DFT results

LDA predicts that cubic Ti4Co3Ni5Sn4 [P-43m] (constrained to the V4Co3Ni5Sn4 lattice) (remark: doubtful: the average over energy may be far from the value at the Fermi level itself, and can even change the other way) has a N(E) within ~0.4 eV of EF of 0.860 states/eV per atom.
GGA-PBE gives tetragonal ZrPtSi [P4222] (uniaxial [100] strain of -0.5%) a N(E) within ~0.4 eV of EF of 0.662 states/eV per atom.